DFT results

monoclinic Sc2Te3 (scandium sesquitelluride) (space group P21/m), (010) surface, 10.1 Å thin film by r²SCAN => ionization potential 5.49 eV
tetragonal MgY2Ni (space group P4/mmm), neutral magnesium-on-nickel antisite defect, supercell of 32 atoms by GGA-PBEsol => electronic DOS in a window of about ±0.4 eV centered on the Fermi energy 0.794 states/eV per atom